| compound | symmetry | case | theory | remark | result |
|---|---|---|---|---|---|
| polar orthorhombic (Pca21) ZrO2 with N on 3.12% of the anion sites and compensating vacancies on 1.56% of the O sites | - | (111) film at +2% biaxial strain, Zr32O61N2 cell, uniform polarization reversal with oxygen crossing the cation planes, through Pbcm | HSE06 on r2SCAN+rVV10 geometries | - | calculated E_gap (at the transition state) 4.2 eV |
| argutite (germanium dioxide) | - | iron at an interstitial site (Fe_{i}) | DD-RSH-CAM | a lower state may be missing; a further charge may be stable; this method missed its lab check | most positive thermodynamically stable charge state 3 e; lowest value of q among the stable charge states 0.00 e |
| α-cristobalite SiO2(101) slab with 4.9 single Si–OH groups per square nanometer of surface | - | reaction O-AlMe2* + iPrOH → O-AlMe(OiPr)* + CH4 (co-reactant's ligand exchange; following O-H* + AlMe3 → O-AlMe2* + CH4; the grafted Al is bonded to one O and one OH of the surface), lateral cell size 1.63 nm² | r2SCAN+rVV10 | charges from the smooth valence density | Bader charge on the reacting Al atom in the transition state 2.40 e; Bader charge on the reacting C atom in the transition state -0.70 e |
| Al2Sc | Fd-3m, cubic | free-standing [110] nanowire (d = 1.19 nm), 33-atom Al22Sc11 repeat unit | r2SCAN meta-GGA | magnetic here, unlike the bulk, perhaps spuriously | average bond length change upon relaxation from the ideal cut -0.8 %; largest center-to-center distance between atoms across the nanowire 11.2 Å |
| SiH4/Si-terminated Mo3Si(110) with an F precoverage of 17.7 nm⁻² | - | lateral cell area: 1.35 nm² | optB88-vdW//rev-vdW-DF2 | the same calculation in rev-vdW-DF2 missed its lab check on clean surfaces; the surface itself rearranges; it may split as it lands | ΔE_ads (negative for stable adsorption) -0.27 eV |
| aqueous-phase Si–O bond scission in the SiO2 cluster model Si(OSiH3)(OH)F-OSiH3 by HO2⁻ without O–O cleavage in the anion | - | associative attack at 1 molar etchant, with 3 more water molecules included explicitly | LC-ωPBE-D3(BJ)/SMD//B3LYP-D4 | this method missed its lab check; the change with temperature is unreliable | log₁₀(k_TST/s⁻¹) per bond (80 °C, [etchant] = 1 M) 2.2 |
| As on Si's site with added H near the interface of SiO2 on Si0.75Ge0.25(001) strained to Si | - | z = 3.5 Å into Si0.75Ge0.25, with z = 0 at interface 1 | HSE06 hybrid DFT | one site in one model; the passivant doesn't stay bonded at the defect; its depth differs with its charge; not checked against measurements | ΔE_rxn for passivation at EF = (EC + EV)/2 of Si0.75Ge0.25 (molecular H2 reservoir, negative = exothermic) 1.02 eV |
| GaP:Se (F-43m, N_Se = 7.7×10²⁰ cm⁻³, 3.12% of P sites) | - | non-SOC calculation, ordered array of neutral impurities, host at its undoped r2SCAN lattice constants | r2SCAN meta-GGA | not checked against measurements; the sampled k-points may miss some valleys | Fermi energy measured from the bottom of the conduction band in the dopant-free host with as many added electrons and a uniform neutralizing background 0.216 eV |
| carbon | Fd-3m, cubic | substitutional beryllium atom next to a native carbon interstitial (Be_{C}–C_{i}), charge -1, spin 1/2, about C1 symmetry, nucleus: C with 4 C at 1.45 to 1.58 Å, 2.15 Å from the atom with the most spin | r2SCAN on HSE06 geometries | this charge is never the stable one | N↑ − N↓ in the atom's Voronoi cell 0.045 electrons |
| wurtzite Ga0.67Sc0.33N(0001) film sandwiched between Ir-terminated IrAl(001) electrodes under short-circuit conditions | - | 8 cation planes thick, ordered alloy with zigzag chains of the rarer cation, CsCl-type IrAl strained to fit the film, abrupt single-domain model, at the interface that the polarization points toward | r2SCAN+rVV10 | not checked against measurements | interfacial Sc–Ir contact density (Sc in the film, Ir in the electrode) 14.1 per nm²; shortest distance from a film scandium atom to an electrode iridium atom 2.64 Å; mean interfacial bond length between film Sc and electrode Ir 3.10 Å; interfacial Sc–Al contact density (Sc in the film, Al in the electrode) 1.2 per nm²; shortest distance from a film scandium atom to an electrode aluminum atom 3.48 Å; mean interfacial bond length between film Sc and electrode Al 3.48 Å |
| wurtzite GaN | P63mc | Sr on Ga's site, charge -1 | r2SCAN meta-GGA | such values missed their lab check | initial-state contribution to the N 1s XPS binding-energy shift from the pristine crystal, averaged over 3 atoms 2.3 Å from the defect centre -1.54 eV; N 1s EB(defective) − EB(pristine) in the initial-state picture for an atom 2.4 Å from the defect centre -1.44 eV; N 1s EB(defective) − EB(pristine) in the initial-state picture for an atom 3.1 Å from the defect centre -0.12 eV |
| reaction Rh(EtCp)(cod)* → Rh(cyclo[CCH2CH2CHCHCH2CH2CH])(EtCp)* + H* on Rh(211) precovered with 7.3 CO per nm² | - | 1.78 nm² cell, cod: 1,5-cyclooctadiene | RPBE//rev-vdW-DF2 | - | transition-state energy relative to the gas-phase reactant 2.66 eV; transition-state destabilisation relative to the clean surface, both energies referenced to the gas (positive = less stable) 1.74 eV |
| baddeleyite-type hafnium oxide | - | selenium-on-oxygen substitution (Se_{O}), CN = 3 O site, neutral, Se relaxes off the ideal substitutional position | r2SCAN meta-GGA | - | interatomic distance between Se and the closest of the oxygen atoms neighboring it or its unrelaxed position 2.67 Å; Se–O stretching force constant for the nearest O among the neighbors of Se and of its initial site 4.3 eV/Å²; Se–O distance for the 2nd nearest O atom among the neighbors of Se and of its initial site 2.75 Å; Se–O bond-stretching force constant k (2nd closest O among the neighbours of Se and of its original site) 4.1 eV/Å²; distance r(Se–O) to the 3rd nearest of the O atoms adjacent to Se or to its site before relaxation 2.92 Å; Se–O stretching force constant for the 3rd nearest O among the neighbors of Se and of its initial site 2.6 eV/Å² |
| SiH3OCH(CH2N(CH3)2)(CH3)* → SiH2OCH(CH2N(CH3)2)(CH3)* + H* on the Ni(111) surface | - | - | rev-vdW-DF2 | this method missed its lab check; the path may rise further; it probably has a faster way to split; only an estimate, as no saddle converged | activation barrier relative to the adsorbed reactant 0.23 eV; transition-state energy relative to the gas-phase reactant -0.56 eV |
| amorphous InGaZnO4 of low density (4.75 g/cm³) | - | O atom (neighbours Ga at 1.86 Å (which has 4 O), In at 2.09 Å (5 O), In at 2.21 Å (6 O)), defect-free, quenched sample 8, 1 eV broadening, energy scale calibrated to ZnO's measured peak | r2SCAN with half a core hole | such values missed their lab check; a learned potential made the glass | E_onset (O K-edge, σ = 0.25 Mb) 531.34 eV; E_centroid (O K-edge XAS, 528–548 eV) 538.47 eV; O K-edge XANES peak energy (peak 1 of 3) 534.2 eV; photon energy of O K-edge absorption peak 2 of 3 535.7 eV; O K-edge absorption peak energy (3rd of 3 peaks) 538.4 eV |
| β-Ga2O3 | C2/m | Li on Ga's site next to interstitial H, charge +1, spin 1, on the Ga site with 4 O at a mean 1.84 Å, about Cs symmetry, nucleus: Ga with 4 O at 1.82 to 1.89 Å, 1.89 Å from the atom with the most spin, mean of 2 alike | PBEsol on HSE06 geometries | the sign means little, as η is near 1 | ⁶⁹Ga quadrupolar coupling constant CQ 17.8 MHz |
| a shorted capacitor of tetragonal (P4mm) PbTiO3 (001) between O-ended IrO2(110) electrodes | - | 11 cation planes thick, ending in PbO, rutile IrO2 strained to fit the film, single domain, at the interface that the polarization points away from | r2SCAN+rVV10 | not checked against measurements; an electrode reconstructed; an interface reacted | interfacial Pb–Ir contact density (Pb in the film, Ir in the electrode) 2.7 per nm²; shortest distance from a film lead atom to an electrode iridium atom 3.36 Å; mean interfacial bond length between film Pb and electrode Ir 3.38 Å |
| monoclinic zirconia | - | nitrogen-on-oxygen substitution next to an yttrium-on-zirconium substitution (N_{O}–Y_{Zr}), charge state +1, total spin 1/2, O site with CN = 3 (avg. O–Zr 2.09 Å), point group ≈ C1 | HSE06 hybrid DFT | - | total spin population on the N atoms 0.78 electrons; total spin population on the O atoms 0.22 electrons; total spin population on the Y atoms 0.00 electrons; total spin population on the Zr atoms 0.01 electrons |
| amorphous In-Zn oxide (In:Zn = 5:1) | - | O atom (neighbours In at 2.05 Å (which has 4 O), In at 2.07 Å (5 O), In at 2.11 Å (5 O); 2.75 Å from the defect) at an O vacancy (charge 0; the missing O was bonded to 3 In; nearest metals In at 1.9 Å, In at 2.5 Å, In at 2.5 Å, In at 3.1 Å and In at 3.3 Å), 1 eV broadening, energy scale calibrated to ZnO's measured peak | r2SCAN with half a core hole | such values missed their lab check; a learned potential made the glass; it may ionize in a larger cell | E_onset (O K-edge, σ = 0.25 Mb) 531.33 eV; E_centroid (O K-edge XAS, 528–548 eV) 538.42 eV; O K-edge XANES peak energy (peak 1 of 5) 533.6 eV; photon energy of O K-edge absorption peak 2 of 5 536.0 eV; O K-edge absorption peak energy (3rd of 5 peaks) 538.4 eV; energy position of peak 4 of 5 in the O K-edge X-ray absorption near-edge structure 539.8 eV |
| N_O near the a-Al2O3/a-InGaZn4O7 interface | - | interface 1, depth 0.8 Å into a-Al2O3, CN(Al) = 2, CN(Zn) = 1 | HISS | one site in one model; the glass itself may hold the carrier; the same calculation in HSE06 missed its lab check | Fermi level above the amorphous InGaZn4O7 VBM at which charge states +1 and 0 have equal formation energy 0.70 eV |
| a-GaZnO (Ga:Zn = 1:5) | - | O atom (of a hydroxyl; neighbours Ga at 1.93 Å (which has 4 O), Zn at 2.13 Å (4 O), Zn at 2.19 Å (4 O); H at 0.993 Å; 0.99 Å from the defect) at interstitial H (charge +1; as a hydroxyl; nearest metals Zn at 2.4 Å, Ga at 2.5 Å, Zn at 2.6 Å, Ga at 2.6 Å and Zn at 2.8 Å), broadening of 1 eV, energy axis shifted so the ZnO peak matches experiment | r2SCAN with half a core hole | such values missed their lab check; a learned potential made the glass | E_onset (O K-edge, σ = 0.25 Mb) 534.23 eV; E_centroid (O K-edge XAS, 528–548 eV) 540.05 eV; energy of the absorption maximum in the single-peaked O K-edge spectrum 539.7 eV |
| 4H-SiC | P63mc | F on C's site next to interstitial F, on the quasi-cubic site of C, net spin 0 μB at charge +2 and 1 μB at charge +1 | HSE06 hybrid DFT | such values missed their lab check | reorganisation energy λ for q = +2, starting at the q = +1 equilibrium geometry 0.17 eV; S (q = +2, from the q = +1 geometry) 2.3; accepting-mode phonon energy ħΩ for charge state +2, along the +2/+1 configuration coordinate 52 meV; reorganisation energy λ for q = +1, starting at the q = +2 equilibrium geometry 0.16 eV; S (q = +1, from the q = +2 geometry) 2.2; accepting-mode phonon energy ħΩ for charge state +1, along the +2/+1 configuration coordinate 50 meV |
| Ni at the Σ9 (114)[1-10] symmetric tilt grain boundary in bcc W | - | substituting for W, 1.17 solute atoms per nm² | LAK + Landauer transport | the same calculation in r2SCAN missed its lab check on pure metals' clean boundaries; the functionals differ widely on the added resistance; may not be converged | added area-specific resistance vs. the undoped boundary 0.070 fΩ m²; resistance–area product (RA) 1.61 fΩ m²; electron reflection coefficient R (mean) 55.2 %; area-normalised Landauer conductance, G/A 0.3431 ×10¹⁵ S/m² |
| lone Cr ad-atom on Al(100) | - | - | GGA-PBEsol | the same calculation in r2SCAN+rVV10 missed its lab check on metal adatoms | adsorption energy relative to the free atom (negative = bound) -2.865 eV |